Calculated properties

* amorphous InGaZnO4 (cooled at 3 K/ps), O atom (bonded to 2 In and 1 Zn; 3.81 Å from the defect) at interstitial H (charge +1; as a hydroxyl; nearest metals Zn at 2.6 Å, Ga at 2.6 Å, Zn at 2.7 Å, In at 2.8 Å and In at 3.2 Å): LAK on r2SCAN geometries (remark: such values missed their lab check; a learned potential made the glass; includes a lasting rearrangement of the glass) ¹⁷O quadrupolar coupling constant C_Q 4.88 MHz
* amorphous multicomponent oxide with In, Ga and Zn cations in a mole ratio of 4:2:3, O atom (bonded to 1 In, 1 Ga and 2 Zn; 3.26 Å from the defect) at interstitial H (charge +1; as a hydroxyl; nearest metals Ga at 2.4 Å, In at 2.7 Å, Ga at 2.8 Å, In at 2.8 Å and In at 2.8 Å): LAK on r2SCAN geometries (remark: such values missed their lab check; a learned potential made the glass) ¹⁷O quadrupolar coupling constant C_Q -2.11 MHz